When Ti3Sn (P63/mmc) is measured, the density is 6 g/cm³. Ti3Sn (Cmcm, No. 63) was studied in DFT-r2SCAN, where its crystal density equals 6.03 g/cc and its energy relative to competing phases equals 14 meV/atom.

Within DFT-r2SCAN, LiVAlH6 (P-31c, No. 163) is found to have a crystal density of 2.06 g/cc, an energy relative to competing phases of 77 meV/atom and an energy of cohesion of 2.81 eV/atom.

NaFe2F5 (P21/m, No. 11) was studied in DFT-PBE, where its crystal density equals 3.83 g/cc, its energy relative to competing phases equals 100 meV/atom and its energy of cohesion equals 4.18 eV/atom.

Within DFT-r2SCAN, Ti5Ir3C (P63/mcm, No. 193) is found to have a crystal density of 10.65 g/cc, an energy relative to competing phases of 113 meV/atom, an energy of cohesion of 6.63 eV/atom and a D(E_F) of 0.95 per eV per atom.

Mg13TlPb5 (P3m1, No. 156) was studied in DFT-PBEsol, where its crystal density equals 5.27 g/cc and its D(E_F) equals 0.22 per eV per atom.

Within DFT-PBE, RhPd4Pt3 (R-3m, No. 166) is found to have a crystal density of 15.19 g/cc, an energy relative to competing phases of 15 meV/atom, an energy of cohesion of 4.66 eV/atom and a D(E_F) of 1.98 per eV per atom.

Pb2Hg4CdF10 (P4/nmm, No. 129) was studied in DFT-r2SCAN, where its crystal density equals 8.56 g/cc, its energy relative to competing phases equals 30 meV/atom and its energy of cohesion equals 2.97 eV/atom.

Within DFT-r2SCAN, CoRhGe2 (Pmn21) is found to have a crystal density of 9.00 g/cc, an energy of cohesion of 4.77 eV/atom and a D(E_F) of 0.351 per eV per atom.